Calculated properties

r2SCAN-L run on Al4PdPt3Ca2 in P-4m2, tetragonal, gold dopant on a platinum site (4-fold site), 1/12 substitution finished: density of electronic states g(E) within roughly 0.4 eV on either side of the Fermi level = 0.489 states/eV per atom
GGA-PBEsol run on FeSc2S4 in I41/amd, tetragonal, neutral lithium in an interstitial position, simulation box of 28 atoms finished: density of electronic states g(E) within roughly 0.4 eV on either side of the Fermi level = 0.373 states/eV per atom, electron spin polarization in an energy window around E_F = -94.67 %, total magnetic moment per cell = 15 Bohr magnetons, maximum local spin moment = 3.176 Bohr magnetons